## tetragonal CHf4O3 in #123
DFT-HSE06 results
density of states N(E) averaged over approximately EF ± 0.2 eV: 0.351 states/eV per atom

## orthorhombic Ta5V in #65, +1.5% (010) biaxial strain
DFT-r2SCAN results
density of states N(E) averaged over approximately EF ± 0.2 eV: 1.396 states/eV per atom
ΔE vs. the undeformed cell: 5.836 meV atom⁻¹
average in-plane normal stress (+ tensile, − compressive): 3.364 GPa

## orthorhombic Au2MoTa in #47, with the lattice vectors of TaMoIr2
MS2 results
density of states N(E) averaged over approximately EF ± 0.2 eV: 0.884 states/eV per atom
avg. Fermi velocity vF: 3.702 10⁵ m/s

## orthorhombic Ca2NiPdZn in #44, +1.5% (001) biaxial strain
DFT-PBEsol results
density of states N(E) averaged over approximately EF ± 0.2 eV: 0.478 states/eV per atom
ΔE vs. the undeformed cell: 2.635 meV atom⁻¹
average in-plane normal stress (+ tensile, − compressive): 1.500 GPa